First-principles data

Q: What does HSE06 give for AsAuC₂Ti₄ [P6̄m2, no. 187]?
A: The theoretical band gap is 0.00 eV.

Q: What does optB88-vdW give for ordered Ge₀.₂₅Si₀.₇₅ [P2/m, no. 10] ((010) plane strained biaxially by -1.5%, remaining dimensions unchanged)?
A: The theoretical band gap is 0.39 eV.

Task: estimate the HSE06 result for discandium carbide [P3̄m1, no. 164].
Answer: theoretical band gap 0.00 eV

Task: estimate the HSE06 result for Mg2ZrN2 [P-3m1] (-1% uniaxial strain along [0001]).
Answer: theoretical band gap 0.00 eV